Calculated properties

formula & space group & method & remark & magnetic moment [μB/atom] \\
\hline
Ba(OH)F·2H2O & P4/nmm & r²SCAN+rVV10 & - & 0.0 \\
SnRuW & F-43m, no. 216 & DFT (r2SCAN) & - & 0.0 \\
In₂Ba₅Sb & I4/mcm, no. 140 & r²SCAN+rVV10 & the magnetic order is undecided & 0.1 \\
Sn₂Tl₂Li₂Cs & R-3m, no. 166 & DFT (r2SCAN) & - & 0.0 \\